{"formula": "Fm-3m RbF(100) on top of Pnma BaSi2O5(100)", "xc": "r²SCAN+rVV10", "W_sep [J m-2]": 0.476, "minimum interfacial distance [Å]": 2.53, "interface dipole [eV]": 0.172}
{"formula": "Fm-3m CaO(100) contacted by Pm-3m ScRh3(100)", "xc": "r²SCAN+rVV10 with HSE06 band edges", "remark": "this method failed a lab check: a barrier's change between two metals on one substrate", "electron Schottky barrier [eV]": 2.72, "hole Schottky barrier [eV]": 2.59}
{"formula": "R-3c LaAlO3(10-14) on top of Pnma Sb2S3(100)", "xc": "r²SCAN+rVV10", "W_sep [J m-2]": 0.700, "minimum interfacial distance [Å]": 2.22, "interface dipole [eV]": -0.358}
{"formula": "monolayer HfS2 on ZrTe2", "xc": "r²SCAN+rVV10 with HSE06 band edges", "remark": "this method failed a lab check: a barrier's change between two contacts, against spectra", "electron Schottky barrier [eV]": 0.293, "hole Schottky barrier [eV]": 1.76}
{"formula": "Y2Nb3Si4", "sg": "Pnma", "xc": "r²SCAN", "bulk elastic modulus [GPa]": 143}
{"formula": "P63/mmc MoSe2(0001) deposited on P-3m1 Ba5Ta4O15(0001)", "xc": "r²SCAN+rVV10 with HSE06 band edges", "band offset VBM(MoSe2) − VBM(Ba5Ta4O15) [eV]": 0.765, "band offset CBM(MoSe2) − CBM(Ba5Ta4O15) [eV]": -2.18}
{"formula": "Pm-3m LaZn(100) on Pnma SrGd2O4(001)", "xc": "r²SCAN+rVV10", "remark": "this method failed a lab check: work of separation", "W_sep [J m-2]": 1.21}
{"formula": "cesium beryllium phosphide (CsBeP)", "sg": "P63/mmc", "xc": "r²SCAN", "ε_misfit on Si(111) (best match with symmetry retained) [%]": 1.8, "MCIA on the silicon (111) substrate for mismatch up to 2% [Å²]": 13, "misfit strain for the best simple symmetry-preserving match to Si(111) [%]": 1.8, "misfit strain for the best simple lattice match to Si(111) [%]": 1.8}